optPBE-vdW run on Cu2MnGeSe4 (No. 121), neutral Se on the Ge site (SeGe), relative to the pure elements, supercell of 32 atoms (remark: doubtful: it includes the strain energy of another functional's geometry) finished: formation energy = 1.88 eV
PET-MAD-S 1.6 (machine-learned potential) run on Pt5NiGe3 (No. 8), neutral Pt on the Ge site (PtGe) (next to 1 Ni and 8 Pt), relative to the pure elements, supercell of 27 atoms finished: formation energy = 1.14 eV
r²SCAN+D3(BJ)-ATM run on Y8Si3Te3Se (No. 166), neutral Y monovacancy (VY) (6-fold site), relative to the pure elements, supercell of 30 atoms finished: formation energy = 4.56 eV
rVV10 run on TiSn2TaSe8 (No. 12), neutral Se monovacancy (VSe) (site 1 of 4), relative to the pure elements, supercell of 24 atoms finished: formation energy = 1.02 eV
PBEsol run on Ba2SrInO (P4/mmm), neutral In vacancy, 40-atom cell, from the pure elements (remark: doubtful) finished: formation energy = 1.66 eV
PBEsol run on Ta3Au (P4/mmm), neutral Au vacancy, 32-atom cell, Ta-rich finished: formation energy = 2.35 eV
r2SCAN run on ZrMo2N3 (No. 193), neutral N monovacancy (VN), relative to the pure elements, supercell of 36 atoms finished: formation energy = 2.79 eV
LDA run on Nb4GeSe8 (No. 2), neutral Ge on the Nb site (GeNb) (site 1 of 2), relative to the pure elements, supercell of 26 atoms (remark: doubtful: it includes the strain energy of another functional's geometry) finished: formation energy = 3.35 eV
HSE06 run on Zr3Ni2Si4 (No. 12), neutral Si monovacancy (VSi) (3-fold site), relative to the pure elements, supercell of 27 atoms (remark: doubtful: it includes the strain energy of another functional's geometry) finished: formation energy = 2.47 eV
HSE06 run on InGa6AlN8 (No. 216), neutral interstitial N (N(i)), relative to the pure elements, supercell of 32 atoms (remark: doubtful: it includes the strain energy of another functional's geometry) finished: formation energy = 4.20 eV
SevenNet-0 (machine-learned potential) run on SnGeSi4N8 (No. 82), neutral Ge on the Si site (GeSi), relative to the pure elements, supercell of 28 atoms finished: formation energy = 2.34 eV
PBEsol run on InSb2O4Br (No. 123), neutral Br monovacancy (VBr), relative to the pure elements, supercell of 32 atoms finished: formation energy = 2.61 eV
r2SCAN run on ZrPd5As (No. 123), neutral As on the Pd site (AsPd) (12-fold site), relative to the pure elements, supercell of 28 atoms finished: formation energy = 1.41 eV
r2SCAN run on InGa2Al2P5 (No. 119), neutral P monovacancy (VP) (next to 2 Al and 2 Ga), relative to the pure elements, supercell of 30 atoms finished: formation energy = 4.26 eV
r2SCAN run on Y3PdNiCuAl3 (No. 143), neutral Pd on the Al site (PdAl), relative to the pure elements, supercell of 27 atoms finished: formation energy = -0.09 eV
mBEEF run on HfV2WO10 (P4), neutral O vacancy (next to 1 V), 28-atom cell, from the pure elements (remark: doubtful: it includes the strain energy of another functional's geometry) finished: formation energy = 3.54 eV
r2SCAN run on RbHgBiBr6 (No. 149), neutral F at an interstitial site (F(i)), relative to the pure elements, supercell of 27 atoms (remark: doubtful: it includes the strain energy of another functional's geometry) finished: formation energy = -1.28 eV
HSE06 run on Zn8SSe4Te3 (No. 6), neutral Zn monovacancy (VZn) (site 6 of 8), relative to the pure elements, supercell of 32 atoms (remark: doubtful: it includes the strain energy of another functional's geometry) finished: formation energy = 3.89 eV
optB88-vdW run on BaLaNiBiO6 (Cm), neutral Bi-on-La antisite, 40-atom cell, from the pure elements (remark: doubtful: it includes the strain energy of another functional's geometry) finished: formation energy = 6.36 eV
HSE06 run on Sr2MgCu3As4 (P-4m2), neutral Mg vacancy, 40-atom cell, from the pure elements (remark: doubtful: it includes the strain energy of another functional's geometry) finished: formation energy = 2.26 eV
r²SCAN+rVV10 run on Ac2ZnMnO6 (No. 12), neutral O monovacancy (VO) (site 1 of 2), relative to the pure elements, supercell of 30 atoms (remark: doubtful: it includes the strain energy of another functional's geometry) finished: formation energy = 4.70 eV
PET-OMAD-S (machine-learned potential) run on Cd8STe7 (Amm2), neutral S-on-Te antisite (site 2 of 4), 32-atom cell, from the pure elements finished: formation energy = -0.14 eV
r2SCAN run on Co3Ni (P63/mmc), neutral H interstitial, 24-atom cell, Co-rich finished: formation energy = 0.15 eV
LDA run on HfSn3O8 (No. 3), neutral H at an interstitial site (H(i)), relative to the pure elements, supercell of 24 atoms (remark: doubtful: it includes the strain energy of another functional's geometry) finished: formation energy = 0.35 eV
r2SCAN run on RuAsP (P2/m), neutral As-on-Ru antisite (next to 2 As and 4 P), 24-atom cell, from the pure elements finished: formation energy = 4.80 eV
r2SCAN run on Hf4GePN2 (No. 187), neutral He at an interstitial site (He(i)), relative to the pure elements, supercell of 32 atoms finished: formation energy = 2.97 eV
r²SCAN+D4 run on cesium copper tribromide (CsCuBr3) (No. 139), neutral Br monovacancy (VBr) (site 1 of 2), relative to the pure elements, supercell of 30 atoms (remark: doubtful: it includes the strain energy of another functional's geometry) finished: formation energy = 1.57 eV
PBEsol run on NbMn8Ru3 (No. 156), neutral Ru monovacancy (VRu) (next to 12 Mn, 3 Nb and 1 Ru), relative to the pure elements, supercell of 36 atoms finished: formation energy = 3.72 eV
GAM run on Au8In (No. 12), neutral H at an interstitial site (H(i)), In-rich environment, 27 atoms per supercell (remark: doubtful: it includes the strain energy of another functional's geometry) finished: formation energy = 1.68 eV
HSE06 run on LaZnGa3 (No. 107), neutral interstitial Zn (Zn(i)), relative to the pure elements, supercell of 25 atoms (remark: doubtful: it includes the strain energy of another functional's geometry) finished: formation energy = 3.21 eV
r2SCAN run on TiTa2Nb5 (No. 139), neutral Nb on the Ti site (NbTi), relative to the pure elements, supercell of 32 atoms finished: formation energy = -0.22 eV
HSE06 run on Cd2Hg4Se3Te3 (No. 8), neutral Hg monovacancy (VHg) (next to 1 Se and 3 Te), relative to the pure elements, supercell of 36 atoms (remark: doubtful: it includes the strain energy of another functional's geometry) finished: formation energy = 2.58 eV